We ran WC on AlCuNbRh (P4mm) and found that its DOS within ~0.2 eV of E_F is 0.635 states/eV per atom and its ⟨v_F⟩ is 3.935 10⁵ m/s.
When MgTiCuZn (F-43m) is calculated with PBEsol, the DOS within ~0.2 eV of E_F is 0.515 states/eV per atom, the ⟨v_F⟩ is 4.372 10⁵ m/s, the G_H is 56.44 GPa, the Hill-averaged Young's modulus is 143.2 GPa, the elastic stiffness constant C11 is 141.1 GPa and the elastic stiffness constant C12 is 84.25 GPa.
We ran PBEsol on Sn3Si7 (I-4m2) and found that its DOS within ~0.2 eV of E_F is 0.146 states/eV per atom.
We ran optB88-vdW on RhRu7 (Cmm2) and found that its DOS within ~0.2 eV of E_F is 0.836 states/eV per atom.
We ran rev-vdW-DF2 on ordered IrNiGe0.5Si0.5 (P4mm) and found that its DOS within ~0.2 eV of E_F is 0.884 states/eV per atom.
We ran PBEsol on Mo2ScSi2 (P4/mbm) (in the unit cell of ScNb2Si2) and found that its DOS within ~0.2 eV of E_F is 0.702 states/eV per atom.
We ran r²SCAN+SOC on AsCaNZn (P4/nmm) (in the unit cell of CaNiAsN) and found that its DOS within ~0.2 eV of E_F is 0.169 states/eV per atom.
We ran PBEsol on TaTiW6 (Cmmm) and found that its DOS within ~0.2 eV of E_F is 0.547 states/eV per atom, its G_H is 108.9 GPa, its Hill-averaged Young's modulus is 289.3 GPa, its ν (Hill average) is 0.328, its polycrystalline longitudinal elastic wave velocity v_l is 4.929 km s⁻¹ and its polycrystalline shear wave velocity is 2.494 km s⁻¹.